Calculated properties

harmonic transition-state theory on optB88-vdW//rev-vdW-DF2 gives breakdown of Mo(C₆H₆)₂ already adsorbed on molybdenum (321) into Mo(C₆H₆)* and C₆H₆* (remark: the same calculation in rev-vdW-DF2 missed its lab check on barriers; an adsorbate's ring lies on the surface, and has nearly left its metal; close to its periodic image, so may depend on the cell's size; the barrier may be too low, as DFT didn't follow the whole path; DFT didn't follow the whole path; an earlier saddle may be higher) a log10 of the forward rate constant in s⁻¹ at 200 °C of 11.0, a log10 of the forward rate constant in s⁻¹ at 300 °C of 11.3, a log10 of the forward rate constant in s⁻¹ at 400 °C of 11.5 and a lg(k_rev/s⁻¹) at 300 °C, site-normalised, unit coverages of 5.8.
harmonic transition-state theory on rev-vdW-DF2 predicts that the reaction Ir(EtCp)(chd)* + O* → Ir(cyclo[C(CHCH3)CHCHCHCH])(chd)* + OH* on Ir(111) precovered with 5.0 O per nm² (1.61 nm² cell, chd: 1,3-cyclohexadiene) (remark: this method missed its lab check on clean surfaces' barriers; an adsorbed state may be short-lived; may be too fast, as any rise to the separated fragments isn't counted) has a log10 of the forward rate coefficient in s⁻¹ per surface site at 200 °C, for unit coverages of the reactants of 2.2, a log10 of the forward rate coefficient in s⁻¹ per surface site at 300 °C, for unit coverages of the reactants of 4.1 and a log10 of the forward rate coefficient in s⁻¹ per surface site at 400 °C, for unit coverages of the reactants of 5.5.
harmonic transition-state theory on RPBE//rev-vdW-DF2 predicts that N2H4* dissociation to 2 NH2* on Rh(211) pre-covered with 5.6 Cl atoms/nm² (1.07 nm² surface supercell) has a log10 of the forward rate constant in s⁻¹ at 200 °C of 6.3, a log10 of the forward rate constant in s⁻¹ at 300 °C of 7.7, a log10 of the forward rate constant in s⁻¹ at 400 °C of 8.8 and a lg(k_rev/s⁻¹) at 300 °C, site-normalised, unit coverages of 2.7.
harmonic transition-state theory on optB88-vdW//rev-vdW-DF2 predicts that the elementary step Si₂H₆_ad → 2 SiH₃_ad on Ru(10-15) with an O precoverage of 8.9 × 10¹⁴ atoms/cm² (in-plane cell area 1.35 nm²) (remark: the same calculation in rev-vdW-DF2 missed its lab check on clean surfaces' barriers; it may split as it lands; the layer rearranges into a higher form than its reference, and a lower one may exist; the search may have missed a lower arrangement of the layer) has a log10 of the forward rate constant in s⁻¹ at 200 °C of 6.9, a log10 of the forward rate constant in s⁻¹ at 300 °C of 7.9 and a log10 of the forward rate constant in s⁻¹ at 400 °C of 8.7.